Simulation summary

| formula | case | method | remark | shortest B-H distance [Å] | B-O distance [Å] |
|---|---|---|---|---|---|
| gaseous BH3(thf)⁻ | doublet, in loosely held pieces, anion of: trihydrido(tetrahydrofuran)boron | ωB97X-D3(BJ) | the ion is at best metastable | 1.216 | 4.907 |